{"formula": "BaCu2Si2", "sg": "P4/nmm", "xc": "r²SCAN", "density [g/cm³]": 5.48, "energy above competing phases [meV/atom]": 130, "cohesive energy [eV/atom]": 4.06, "states at Fermi level [per eV per atom]": 0.44}